Task: estimate the PBEsol result for tetragonal ordered ZrSe0.25S0.75 [#107].
Answer: volume 17.9 Å³ per atom